DFT results

r2SCAN+rVV10 predicts that the band of the O-H stretch of weakly hydrogen-bonded OH bonded to Hf (one mode per cell) at the reacting site after the step O-Hf(C5H5)(NMe2)(OH)* + H2O → O-Hf(C5H5)(OH)2* + HNMe2 (earlier: HfCp(NMe2)3 binds at O-H and loses NMe2 as HNMe2, then H2O replaces the grafted group's NMe2 with OH, releasing HNMe2) on α-cristobalite SiO2(101) with 4.9 single silanols per nm² (1.6 nm² cell) (remark: such values missed their lab check in r2SCAN+rVV10; the product may have lower forms) has a harmonic frequency of 3707 cm^-1 and a vibrational wavenumber in the harmonic approximation with hydrogen exchanged for deuterium of 2698 cm^-1.